With HSE06 hybrid DFT, we obtain for ZnGa4SnSi3O15 in P21/m (carriers: electrons) a me* (HSE06, lightest direction) of 0.36 m0, a HSE06 electron effective mass along the heaviest direction of 0.54 m0, an assured electron density-of-states effective mass (HSE06) of 0.45 m0, a HSE06 conduction-band complexity factor of 1, an assured electron complexity factor (HSE06) of 1 and a minimum vertical separation between the two lowest conduction bands near the CBM (HSE06) of 1.25 eV. Calculations on Sr4GeSi3O8(OH)8 in P2, no. 3 (carriers: electrons) with HSE06 hybrid DFT yield a me* (HSE06, lightest direction) of 0.45 m0, a HSE06 electron effective mass along the heaviest direction of 0.51 m0, an assured electron density-of-states effective mass (HSE06) of 0.47 m0, a HSE06 conduction-band complexity factor of 1, an assured electron complexity factor (HSE06) of 1 and a minimum vertical separation between the two lowest conduction bands near the CBM (HSE06) of 1.87 eV. Calculations on RbInO2 in Pbca, no. 61 (carriers: electrons) with HSE06 hybrid DFT yield a me* (HSE06, lightest direction) of 0.37 m0, a HSE06 electron effective mass along the heaviest direction of 0.37 m0, an assured electron density-of-states effective mass (HSE06) of 0.36 m0, a HSE06 conduction-band complexity factor of 1, an assured electron complexity factor (HSE06) of 1 and a minimum vertical separation between the two lowest conduction bands near the CBM (HSE06) of 0.59 eV. With HSE06 hybrid DFT, we obtain for Al4Mo2O9 in P-3c1, no. 165 (carriers: electrons) (remark: without spin-orbit coupling) a me* (HSE06, lightest direction) of 3.06 m0, an assured electron density-of-states effective mass (HSE06) of 8.62 m0, a HSE06 conduction-band complexity factor of 2.6, an assured electron complexity factor (HSE06) of 2.6, a minimum vertical separation between the two lowest conduction bands near the CBM (HSE06) of 0.00 eV and a minimum vertical separation between the two lowest conduction bands near the CBM (HSE06, up to 5 eV) of 0.00 eV.